First-principles data

EAM (force field) predicts that TiAg₃ (P4/nmm) has a bulk modulus of 99 GPa.
PET-OMat-S (machine-learned potential) predicts that CoPt₃Ni₁₂ (P4/mmm) has a bulk modulus of 204 GPa.
PBEsol gives SrPb2Te3 (P-3m1) a bulk modulus of 42 GPa.
SevenNet-0 (machine-learned potential) gives Sc4Ag2PdAl (R-3m) a bulk modulus of 80 GPa.